Computed values

Ag2IrBr6 [R-3]; r2SCAN+D3(BJ); volume: 26.0 Å³ per atom
TbNi2B2C [I4/mmm], (100) facet, 3.5 Å slab; GGA-PBEsol; mean distance to the closest neighbouring atom: 1.795 Å; separation of the film's two opposite outermost atomic planes: 1.892 Å; smallest interatomic separation: 1.469 Å
IrSnSe4 [C2/m], nanosheet, 4L; HSE06+D3(BJ); work function: 6.14 eV
Si7GeSn6 [Imm2], neutral V_Sn center (site 5 of 6), 28-atom simulation cell, with respect to the elemental phases; HSE06 (remark: doubtful: it includes the strain energy of another functional's geometry); formation energy: 2.01 eV
HfSn3S2Se6 [P2/m], P substituting for S, 1 in 4; rVV10; theoretical energy of the lowest unoccupied state relative to the highest occupied state: 0.000 eV
ScZrN2 [R-3m], (10-10) facet, 9.2 Å slab; r2SCAN+SOC; near-Fermi-level density of states (DOS, window half-width ≈ 0.2 eV): 0.340 states/eV per atom
Au3Ag4 [Immm], (010) facet, 8.2 Å slab; HSE12s; theoretical energy band gap: 0.00 eV
Ba2Ag3Se2S2 [I4/mmm], (100) facet, 4.8 Å slab; HSE06; near-Fermi-level density of states (DOS, window half-width ≈ 0.2 eV): 0.251 states/eV per atom
In2Ga5Sb7 [P1], neutral Sb vacancy (site 3 of 7), 28-atom cell, from the pure elements; PET-OMat-S (machine-learned potential); formation energy: 1.96 eV
In3Ga2PSb4 [Imm2], Sn substituting for Sb (site 1 of 4), 1 in 12; GGA-PBEsol; substitution energy E_sub: 0.60 eV
WPtCu [P4/nmm], (100) facet, 5.5 Å slab; GGA-PBEsol; theoretical energy band gap: 0.00 eV
LaBi2Sb2 [Cmcm], (001) facet, 7.1 Å slab; GGA-PBEsol; work function: 3.94 eV
Ba2SrReO6 [C2/m], (010) surface, 8.9 Å film; HSE06 (remark: doubtful: the average over energy may be far from the value at the Fermi level itself, and can even change the other way); near-Fermi-level density of states (DOS, window half-width ≈ 0.2 eV): 0.292 states/eV per atom
FeAl [Imma], (010) surface, 8.0 Å film; r2SCAN+rVV10; specific surface energy: 2.27 J m-2
Mg3MoN4 [Pmn2_1], Ga_Mg center (site 1 of 2), 1 of 12 replaced; r²SCAN; unit-cell edge length a: 6.700 Å; lattice constant b: 5.800 Å; lattice parameter c: 5.235 Å; ⟨d⟩ from the doped site to its 4 NNs: 1.993 Å; relative change in mean atomic volume: -0.301 %
PtSbSe [P3m1], (11-20) facet, 3.9 Å slab; r2SCAN+SOC (remark: doubtful: it includes the strain energy of another functional's geometry); specific surface energy: 0.54 J m-2